- NbVN2 (space group P3m1), (11-20) surface, 7.7 Å film: PBE density of states within about 0.2 eV of the Fermi level 0.591 states/eV per atom
- C54 TiSi2(001) (space group Fddd), thickness t = 12.8 Å: PBE work function 3.74 eV; vs measured: TiSi2 (Fddd): work function = 3.95 eV
- MoGeSi (space group Cmmm), (100) surface, 9.3 Å film: optB88-vdW computed band gap 0.00 eV
- AsSb3Se6 (space group Cm): PBE+D3(BJ) lattice constant a 6.863 Å, lattice constant b 3.959 Å, lattice constant c 18.66 Å, density 6.032 g/cm³, mean distance to the nearest neighbour 2.784 Å, mean distance from As to its 6 nearest neighbours 2.749 Å